Computed values

At the rev-vdW-DF2 level, InBNP (C2/m, #12) shows a formation energy of -0.13 eV/atom.
According to r2SCAN+D4, Cu2Sb2O2SSe (P4mm, #99) (remark: doubtful: it includes the strain energy of another functional's geometry) has a formation energy of -0.71 eV/atom.
According to rev-vdW-DF2, Sn3Pt2S10 (P-3m1, #164) has a formation energy of -0.50 eV/atom.
According to SOGGA, Hf6C (P-31m, #162) has a formation energy of -0.26 eV/atom.
At the r²SCAN level, Zr5CrN6 (C2/m, #12) (remark: not the ground state) shows a formation energy of -1.70 eV/atom.
According to BEEF-vdW, Pt3CuZn4 (Cmcm, #63) (remark: doubtful: it includes the strain energy of another functional's geometry) has a formation energy of -0.43 eV/atom.
At the MACE-MPA-0 (machine-learned potential) level, Mn6ZnGe (P-6m2, #187) shows a formation energy of -0.01 eV/atom.
According to MACE-MPA-0 (machine-learned potential), Y3GeS2 (C2/c, #15) has a formation energy of -1.72 eV/atom.
According to PBEsol, LiYTi2O6 (R3, #146) has a formation energy of -3.15 eV/atom.
According to r2SCAN+SOC, ScPt6Ag (P4/mmm, #123) has a formation energy of -0.53 eV/atom.
According to r²SCAN, BaAgPO4 (P-421m) has a formation energy of -2.28 eV/atom.
At the r²SCAN level, BaMgAu2As2 (P-3m1) shows a formation energy of -0.75 eV/atom.
According to rSCAN, SrCu3InS4 (Ama2) (remark: doubtful: it includes the strain energy of another functional's geometry) has a formation energy of -0.89 eV/atom.
At the rev-vdW-DF2 level, CaLaMn4Ge4 (P4/mmm, #123) (remark: doubtful: it includes the strain energy of another functional's geometry) shows a formation energy of -0.40 eV/atom.
At the PBEsol level, Sc3Pd2In4 (P-6, #174) shows a formation energy of -0.69 eV/atom.
At the PET-OMat-S (machine-learned potential) level, CdGaSbS (R3m, #160) shows a formation energy of -0.38 eV/atom.
At the r²SCAN level, Sn6SSeTe4 (P-3m1) shows a formation energy of -0.30 eV/atom.
At the r²SCAN level, Mg5Y (Cmmm) shows a formation energy of -0.05 eV/atom.
According to PBEsol, Ti3Re4Si (Pmmm, #47) has a formation energy of -0.38 eV/atom.
According to SevenNet-l3i5 (machine-learned potential), LiAgHgSiSe4 (Pc, #7) has a formation energy of -0.51 eV/atom.
At the PET-OMat-S (machine-learned potential) level, TaWCo3 (Cc, #9) shows a formation energy of -0.06 eV/atom.
According to r²SCAN, Sn4ZnTe5 (I4, #79) (remark: doubtful: it includes the strain energy of another functional's geometry) has a formation energy of -0.23 eV/atom.
At the PET-OMAD-S (machine-learned potential) level, CsCuSe (P6_3/mmc, #194) shows a formation energy of -0.65 eV/atom.
According to PBEsol, TiNi6Ge6 (P6/mmm, #191) has a formation energy of -0.41 eV/atom.